Simulation summary

We ran GGA-PBE on a neutral H interstitial defect in cubic ZrN (32-atom supercell) and found that its average DOS within approximately ±0.4 eV of the Fermi level is 0.314 states/eV per atom.
We ran r²SCAN on ordered In0.5Al0.5 [Pm] and found that its average DOS within approximately ±0.4 eV of the Fermi level is 0.389 states/eV per atom.
We ran GGA-PBE on a neutral C interstitial defect in γ′-Co3W (32-atom supercell) and found that its average DOS within approximately ±0.4 eV of the Fermi level is 0.795 states/eV per atom, its degree of spin polarisation around EF is -2.81 % and its maximum site-projected spin moment is 0.093 Bohr magnetons.
When the (10-10) face of hcp Cd [P63/mmc] (5.1 Å thick film) is calculated with WC, the average DOS within approximately ±0.4 eV of the Fermi level is 0.388 states/eV per atom.
We ran PBE+D3(BJ) on substitutional In in hcp Tl (substituted fraction x = 1/36) and found that its average DOS within approximately ±0.4 eV of the Fermi level is 0.430 states/eV per atom.
We ran PW91 on Pt substituting for Ag (site 3 of 4) in AuAg9In2 [P4/mmm] (5.56% Pt) (remark: doubtful) and found that its average DOS within approximately ±0.4 eV of the Fermi level is 0.285 states/eV per atom.
When MoTaCN [P-6m2] is calculated with LDA, the average DOS within approximately ±0.4 eV of the Fermi level is 0.442 states/eV per atom.
When HfTi2CN2 [C2] is calculated with PBE+D3(BJ)-ATM, the average DOS within approximately ±0.4 eV of the Fermi level is 0.350 states/eV per atom.
We ran LDA on TaRuO4 [Cmmm] and found that its average DOS within approximately ±0.4 eV of the Fermi level is 0.617 states/eV per atom.
When ordered Si0.5Ge0.125Sn0.375 [Pmm2] is calculated with GGA-PBEsol, the average DOS within approximately ±0.4 eV of the Fermi level is 0.095 states/eV per atom.
We ran GGA-PBEsol on a neutral missing Cu atom (site 4 of 5) in ZnCu7 [P2/m] (32-atom supercell) and found that its average DOS within approximately ±0.4 eV of the Fermi level is 0.311 states/eV per atom.
We ran GGA-PBE on In3NbN4 [Pm-3m] and found that its average DOS within approximately ±0.4 eV of the Fermi level is 0.386 states/eV per atom.
We ran GGA-PBEsol on a neutral N interstitial defect in VHfO4 [Cmmm] (24-atom supercell) and found that its average DOS within approximately ±0.4 eV of the Fermi level is 0.314 states/eV per atom, its degree of spin polarisation around EF is 89.88 %, its net μ_spin per cell is 3 Bohr magnetons and its maximum site-projected spin moment is 0.985 Bohr magnetons.
We ran GGA-PBEsol on Si5C [I-4m2] and found that its average DOS within approximately ±0.4 eV of the Fermi level is 0.106 states/eV per atom.
We ran GGA-PBEsol on MoW2NbSi8 [P2/m] and found that its average DOS within approximately ±0.4 eV of the Fermi level is 0.206 states/eV per atom.
When a neutral Zr-on-W antisite in WZrS3Se [P3m1] (24-atom cell) is calculated with GGA-PBE (remark: doubtful: the average over energy may be far from the value at the Fermi level itself, and can even change the other way), the average DOS within approximately ±0.4 eV of the Fermi level is 0.433 states/eV per atom.
When Hf4N3 [Fmmm] is calculated with revTPSS, the average DOS within approximately ±0.4 eV of the Fermi level is 0.443 states/eV per atom.
We ran GGA-PBE on a neutral native Ni interstitial in NiCoTi2Si8 [Cmmm] (24-atom supercell) and found that its average DOS within approximately ±0.4 eV of the Fermi level is 0.365 states/eV per atom.
We ran GGA-PBE on Mo3TaW2Nb4 [Amm2] and found that its average DOS within approximately ±0.4 eV of the Fermi level is 0.709 states/eV per atom and its mixing energy relative to Nb2WMo2 and Nb2WTa2 in the Fmm2 structure is -27.89 meV/atom.
When a neutral missing Hf atom (site 4 of 4) in Zr4Hf4C3N5 [P1] (32-atom supercell) is calculated with r2SCAN+D3(BJ), the average DOS within approximately ±0.4 eV of the Fermi level is 0.202 states/eV per atom.
When NaTl-type LiZn [Fd-3m] is calculated with GGA-PBEsol, the average DOS within approximately ±0.4 eV of the Fermi level is 0.323 states/eV per atom.
When a neutral W-on-Si antisite (next to 2 Nb, 5 Si and 3 W) in NbWSi4 [C2/m] (36-atom supercell) is calculated with r²SCAN, the average DOS within approximately ±0.4 eV of the Fermi level is 0.249 states/eV per atom.
We ran GGA-PBEsol on AlGa2N2As [P3m1] and found that its average DOS within approximately ±0.4 eV of the Fermi level is 0.152 states/eV per atom.
When a Lu dopant on a Zr site (site 1 of 2) in a sheet of TaZr2HfS8 (substituted fraction x = 1/4) is calculated with GGA-PBE, the average DOS within approximately ±0.4 eV of the Fermi level is 0.193 states/eV per atom.
When a Nb dopant on a Hf site in B1 HfC (12.5% Nb doping) is calculated with LDA, the average DOS within approximately ±0.4 eV of the Fermi level is 0.170 states/eV per atom.
When Bi substituting for Nb in NbWO4 [P-6m2] (1 in 4) is calculated with PBE+D3(BJ), the average DOS within approximately ±0.4 eV of the Fermi level is 0.071 states/eV per atom.
We ran r2SCAN+D3(BJ) on P substituting for O in α-SnO [P4/nmm] (1 in 16) and found that its average DOS within approximately ±0.4 eV of the Fermi level is 0.097 states/eV per atom.
When Sb substituting for Ge (next to 4 Si) in SnSi2Ge3 [P3m1] (1 in 12) is calculated with GGA-PBE, the average DOS within approximately ±0.4 eV of the Fermi level is 0.164 states/eV per atom.
We ran GGA-PBE on CoNiSi4 [Pmmn] and found that its average DOS within approximately ±0.4 eV of the Fermi level is 0.189 states/eV per atom.
When Sn2Si3CGe4 [Imm2] is calculated with LDA, the average DOS within approximately ±0.4 eV of the Fermi level is 0.140 states/eV per atom.
When a neutral native C interstitial in VSiC2 [P3m1] (32-atom supercell) is calculated with GGA-PBEsol (remark: doubtful: the average over energy may be far from the value at the Fermi level itself, and can even change the other way), the average DOS within approximately ±0.4 eV of the Fermi level is 0.418 states/eV per atom.
We ran rev-vdW-DF2 on HfTi3N2 [Amm2] and found that its average DOS within approximately ±0.4 eV of the Fermi level is 0.507 states/eV per atom.